La2SSeH2 (space group P-3m1) | HSE06 | computed min. direct gap 3.016 eV
SnCdLi2Br6 (space group R3), -0.75% equibiaxial strain in (10-10) | rev-vdW-DF2 | computed min. direct gap 2.565 eV
Be2CuAlTe4 (space group I-42m) | DD-r2SCANH | computed min. direct gap 2.692 eV
AlLuCl6 (space group C2) | HSE06+D3 | computed min. direct gap 6.260 eV
Sc2O2Se (space group P-3m1) | HSE06 | computed min. direct gap 2.920 eV
HgCdS2 (space group P-4m2), at 2 GPa | HSE06 | computed min. direct gap 1.204 eV
TiGeSi2O8 (space group Immm), (001) in-plane biaxial strain of +1.6%, no out-of-plane cell relaxation | LDA | computed min. direct gap 1.470 eV
Cd5STe4 (space group R3m), +0.8% uniaxial strain along [1-100] | MN12-SX | computed min. direct gap 1.024 eV